First-principles data

According to r2SCAN meta-GGA, strontium thiocyanate [No. 15] has a modulus of the sulfur nuclear quadrupole coupling e²Qq/h of 35.7 MHz and a highest nuclear quadrupole resonance frequency of sulfur of 17.9 MHz.